When yttrium scandium gallium nitride (YScGaN₃) (space group #44) (pressurized to 10 GPa) is calculated with r²SCAN, the hole effective mass m_h* harmonically averaged over directions is 0.494 mₑ. We ran PBEsol on BaPb₂P₂O₈ (space group #160) and found that its hole effective mass m_h* harmonically averaged over directions is 2.178 mₑ. We ran r²SCAN on bismuth sulfide (Bi₂S₃) (space group #11) (fixed Bi₂Se₃ cell) and found that its hole effective mass m_h* harmonically averaged over directions is 1.486 mₑ and its median optical transition energy is 3.691 eV. We ran r²SCAN on In₂AlGa₂P₄As (space group #8) (-2.4% uniaxial strain parallel to [100]) and found that its hole effective mass m_h* harmonically averaged over directions is 0.328 mₑ, its strain energy E_s is 5.433 meV atom⁻¹ and its tension-positive uniaxial stress is -3.135 GPa. We ran r²SCAN on Zn₄S₂SeTe (space group #6) (biaxial ε_∥ = -1.6%, (001) plane) and found that its hole effective mass m_h* harmonically averaged over directions is 0.334 mₑ, its strain energy E_s is 4.442 meV atom⁻¹ and its half-trace of the in-plane stress tensor (compression negative) is -1.999 GPa. We ran PBEsol on BaMgBiTaO6 (space group F-43m) (remark: doubtful) and found that its hole effective mass m_h* harmonically averaged over directions is 1.510 mₑ. We ran mBJ on Cd₂Mg₅S₄Se₃ (space group #160) and found that its hole effective mass m_h* harmonically averaged over directions is 0.639 mₑ. We ran LDA on RbLi₂BrCl₂ (space group #71) (+1.6% axial strain along [010] at fixed cross-section) (remark: doubtful) and found that its hole effective mass m_h* harmonically averaged over directions is 1.246 mₑ. When BaAu₂SnSeS₃ (space group #1) is calculated with PBEsol, the hole effective mass m_h* harmonically averaged over directions is 0.482 mₑ. We ran PBEsol on Cu2SiSeS2 (space group Cc) and found that its hole effective mass m_h* harmonically averaged over directions is 0.382 mₑ, its shear modulus (VRH average) is 36.09 GPa, its modulus of elasticity (Hill average) is 95.17 GPa, its ν (Hill average) is 0.318 and its polycrystalline longitudinal elastic wave velocity v_l is 5.436 km s⁻¹. We ran PBEsol on silver hafnium fluoride (Ag₃HfF₇) (space group #8) (-2.4% uniaxial strain parallel to [100]) (remark: doubtful) and found that its hole effective mass m_h* harmonically averaged over directions is 5.801 mₑ. We ran HSE06 on CaAl₂Se₂S₂ (space group #81) (remark: doubtful) and found that its hole effective mass m_h* harmonically averaged over directions is 1.633 mₑ. When MgLi₂SiTe₄ (space group #121) is calculated with HSE06 (remark: doubtful), the hole effective mass m_h* harmonically averaged over directions is 0.490 mₑ. We ran PBEsol on IrSbTe (space group #198) (+2% biaxial (111) strain at constant perpendicular cell length) and found that its hole effective mass m_h* harmonically averaged over directions is 0.278 mₑ, its strain energy E_s is 16.75 meV atom⁻¹ and its half-trace of the in-plane stress tensor (compression negative) is 5.863 GPa. We ran PBEsol on Li₂BaSiO₄ (space group #121) (biaxial ε_∥ = +2%, (100) plane) (remark: doubtful) and found that its hole effective mass m_h* harmonically averaged over directions is 1.229 mₑ. When KInAs (space group C2/m) (on the lattice of RbInAs) is calculated with r²SCAN, the hole effective mass m_h* harmonically averaged over directions is 0.657 mₑ, the shear modulus (VRH average) is 11.72 GPa, the modulus of elasticity (Hill average) is 28.78 GPa, the ν (Hill average) is 0.228 and the polycrystalline longitudinal elastic wave velocity v_l is 2.963 km s⁻¹. When RbPbRhF6 (space group F-43m) is calculated with r²SCAN (remark: doubtful), the hole effective mass m_h* harmonically averaged over directions is 5.570 mₑ. When Al₂Te₂ClBr (space group #8) is calculated with MS-PBEl, the hole effective mass m_h* harmonically averaged over directions is 0.507 mₑ. When CdTlN₃O₆ (space group #146) is calculated with r²SCAN (remark: doubtful), the hole effective mass m_h* harmonically averaged over directions is 1.528 mₑ. We ran MGGAC on As4Se2S3 (space group C2/c) (-3.6% uniaxial strain along [100]) and found that its hole effective mass m_h* harmonically averaged over directions is 0.475 mₑ and its median optical transition energy is 4.831 eV. When Ga₂Al₅P₄As₃ (space group #160) is calculated with PBEsol, the hole effective mass m_h* harmonically averaged over directions is 0.230 mₑ. We ran r2SCAN+rVV10 on C₁₂H₃₆Cl₁₂O₆S₆Tc₃ (space group #2) (remark: doubtful) and found that its hole effective mass m_h* harmonically averaged over directions is 5.344 mₑ. When ilmenite-type MgGeO₃ (space group #148) is calculated with LDA, the hole effective mass m_h* harmonically averaged over directions is 1.970 mₑ. We ran PBEsol on BaLa2Nb2O9 (space group I4/mmm) (+1% uniaxial strain along [100], other dimensions held) and found that its hole effective mass m_h* harmonically averaged over directions is 1.811 mₑ, its strain energy E_s is 1.169 meV atom⁻¹ and its tension-positive uniaxial stress is 3.076 GPa. We ran AM05 on In₂C₃N₆ (space group #12) (remark: doubtful) and found that its hole effective mass m_h* harmonically averaged over directions is 2.747 mₑ. We ran PBEsol on Tl₄F₃Br (space group #47) (remark: doubtful) and found that its hole effective mass m_h* harmonically averaged over directions is 0.325 mₑ. When rubidium copper rhodium fluoride (Rb₂CuRhF₆) (space group #225) is calculated with HSE06 (remark: doubtful), the hole effective mass m_h* harmonically averaged over directions is 1.728 mₑ. When cadmium zirconium nitride (CdZrN₂) (space group #156) is calculated with PBEsol, the hole effective mass m_h* harmonically averaged over directions is 0.415 mₑ, the shear modulus (VRH average) is 58.35 GPa, the modulus of elasticity (Hill average) is 157.6 GPa, the C11 is 315.8 GPa and the C12 is 114.6 GPa. When barium aluminum zirconium oxide (BaAl₂ZrO₆) (space group #155) (pressurized to 12 GPa) is calculated with PBEsol, the hole effective mass m_h* harmonically averaged over directions is 0.980 mₑ. We ran vdW-DF2 on C4H10N4S2 (space group P-1) (at 4 GPa) (remark: doubtful) and found that its hole effective mass m_h* harmonically averaged over directions is 2.165 mₑ. When C₆H₁₆Al₂Cl₄N₂ (space group #2) is calculated with rVV10, the hole effective mass m_h* harmonically averaged over directions is 2.675 mₑ. When Ba₂CaSeO₆ (space group #225) is calculated with PBEsol (remark: doubtful), the hole effective mass m_h* harmonically averaged over directions is 1.620 mₑ.